Computed values

Q: What does DFT (r2SCAN) give for In₇Ga₂Sn₂ (space group #12)?
A: The 4p-projected electron count per Ga site in the occupied bands is 1.8, the centre of gravity of the occupied Ga 4p states with respect to the Fermi energy is -3.70 eV, the 5s-projected electron count per Sn site in the occupied bands is 1.5, the centre of gravity of the occupied Sn 5s states with respect to the Fermi energy is -6.59 eV, the 5p-projected electron count per Sn site in the occupied bands is 2.3 and the centre of gravity of the occupied Sn 5p states with respect to the Fermi energy is -3.22 eV.

Q: What does r2SCAN+U give for BaMn(SeO₄)₂ (space group #148)?
A: The 5p-projected electron count per Ba site in the occupied bands is 6.0, the Ba 5p-band center vs. VBM (occupied states) is -11.56 eV, the 3d-projected electron count per Mn site in the occupied bands is 5.1, the Mn 3d-band center vs. VBM (occupied states) is -1.90 eV, the 4p-projected electron count per Se site in the occupied bands is 1.4 and the Se 4p-band center vs. VBM (occupied states) is -6.57 eV.

Q: What does DFT (r2SCAN) give for La₆GaSi₂ (space group #71)?
A: The 5d-projected electron count per La site in the occupied bands is 2.2, the centre of gravity of the occupied La 5d states with respect to the Fermi energy is -1.37 eV, the 4f-projected electron count per La site in the occupied bands is 0.1, the centre of gravity of the occupied La 4f states with respect to the Fermi energy is -1.09 eV, the 4s-projected electron count per Ga site in the occupied bands is 1.2 and the centre of gravity of the occupied Ga 4s states with respect to the Fermi energy is -5.70 eV.

Q: What does DFT (r2SCAN) give for ScCu₂Ge₂ (space group #139)?
A: The 4p-projected electron count per Ge site in the occupied bands is 3.4 and the centre of gravity of the occupied Ge 4p states with respect to the Fermi energy is -3.88 eV.

Q: What does DFT (r2SCAN) give for Ta₂NbFe₃ (space group #123)?
A: The 5d-projected electron count per Ta site in the occupied bands is 4.0, the centre of gravity of the occupied Ta 5d states with respect to the Fermi energy is -2.81 eV, the 4d-projected electron count per Nb site in the occupied bands is 4.3, the centre of gravity of the occupied Nb 4d states with respect to the Fermi energy is -2.58 eV, the 3d-projected electron count per Fe site in the occupied bands is 6.8 and the centre of gravity of the occupied Fe 3d states with respect to the Fermi energy is -2.17 eV.

Q: What does DFT (r2SCAN) give for SrLa₃Rh₄O₁₂ (space group #6)?
A: The 2p-projected electron count per O site in the occupied bands is 4.8 and the centre of gravity of the occupied O 2p states with respect to the Fermi energy is -3.70 eV.

Q: What does r2SCAN+U give for strontium ferrate(IV) (space group #12)?
A: The 3d-projected electron count per Fe site in the occupied bands is 5.6, the centre of gravity of the occupied Fe 3d states with respect to the Fermi energy is -6.20 eV, the 2p-projected electron count per O site in the occupied bands is 5.1 and the centre of gravity of the occupied O 2p states with respect to the Fermi energy is -2.97 eV.

Task: estimate the r2SCAN+rVV10 result for C₁₅H₁₀BrFO (space group #2).
Answer: 4p-projected electron count per Br site in the occupied bands 5.0, Br 4p-band center vs. VBM (occupied states) -2.35 eV, 2p-projected electron count per F site in the occupied bands 5.3 and F 2p-band center vs. VBM (occupied states) -5.94 eV

Q: What does DFT (r2SCAN) give for ZnTiTeO₆ (space group #163)?
A: The 3d-projected electron count per Zn site in the occupied bands is 10, the Zn 3d-band center vs. VBM (occupied states) is -3.96 eV, the 3d-projected electron count per Ti site in the occupied bands is 1.9, the Ti 3d-band center vs. VBM (occupied states) is -2.99 eV, the 5s-projected electron count per Te site in the occupied bands is 0.7 and the Te 5s-band center vs. VBM (occupied states) is -9.19 eV.

Task: estimate the r2SCAN+rVV10 result for Ba₂SnBi₄ (space group #139).
Answer: 5p-projected electron count per Ba site in the occupied bands 6.0, centre of gravity of the occupied Ba 5p states with respect to the Fermi energy -13.71 eV, 5s-projected electron count per Sn site in the occupied bands 1.8, centre of gravity of the occupied Sn 5s states with respect to the Fermi energy -6.92 eV, 5p-projected electron count per Sn site in the occupied bands 2.6 and centre of gravity of the occupied Sn 5p states with respect to the Fermi energy -2.19 eV

Q: What does DFT (r2SCAN) give for TaAsO₄ (space group #2)?
A: The 2p-projected electron count per O site in the occupied bands is 4.9 and the O 2p-band center vs. VBM (occupied states) is -3.38 eV.

Q: What does r2SCAN+U give for LaUPu₂O₈ (space group #47)?
A: The 5d-projected electron count per La site in the occupied bands is 1.1, the La 5d-band center vs. VBM (occupied states) is -3.65 eV, the 4f-projected electron count per La site in the occupied bands is 0.2, the La 4f-band center vs. VBM (occupied states) is -2.45 eV, the 6d-projected electron count per U site in the occupied bands is 1.5 and the U 6d-band center vs. VBM (occupied states) is -4.53 eV.

Q: What does r2SCAN+U+rVV10 give for TlAgFe₂I₈ (space group #12)?
A: The 6s-projected electron count per Tl site in the occupied bands is 2.0, the Tl 6s-band center vs. VBM (occupied states) is -4.27 eV, the 6p-projected electron count per Tl site in the occupied bands is 0.9, the 4d-projected electron count per Ag site in the occupied bands is 9.9, the Ag 4d-band center vs. VBM (occupied states) is -2.96 eV and the 3d-projected electron count per Fe site in the occupied bands is 6.1.

Task: estimate the DFT (r2SCAN) result for LaRhZnGe₂ (space group #119).
Answer: 3d-projected electron count per Zn site in the occupied bands 9.9, centre of gravity of the occupied Zn 3d states with respect to the Fermi energy -7.60 eV, 4s-projected electron count per Ge site in the occupied bands 1.4, centre of gravity of the occupied Ge 4s states with respect to the Fermi energy -9.00 eV, 4p-projected electron count per Ge site in the occupied bands 3.1 and centre of gravity of the occupied Ge 4p states with respect to the Fermi energy -3.14 eV

Q: What does r2SCAN+rVV10 give for C₁₆H₃₆Ag₂N₈O₈ (space group #2)?
A: The 4d-projected electron count per Ag site in the occupied bands is 9.9, the Ag 4d-band center vs. VBM (occupied states) is -1.84 eV, the 2p-projected electron count per C site in the occupied bands is 2.5, the C 2p-band center vs. VBM (occupied states) is -5.87 eV, the 2p-projected electron count per O site in the occupied bands is 4.9 and the O 2p-band center vs. VBM (occupied states) is -4.05 eV.

Task: estimate the DFT (r2SCAN) result for BaRu₂Ge₂B (space group #123).
Answer: 5p-projected electron count per Ba site in the occupied bands 5.9, centre of gravity of the occupied Ba 5p states with respect to the Fermi energy -13.80 eV, 4d-projected electron count per Ru site in the occupied bands 7.4, centre of gravity of the occupied Ru 4d states with respect to the Fermi energy -3.12 eV, 4s-projected electron count per Ge site in the occupied bands 1.5 and centre of gravity of the occupied Ge 4s states with respect to the Fermi energy -8.83 eV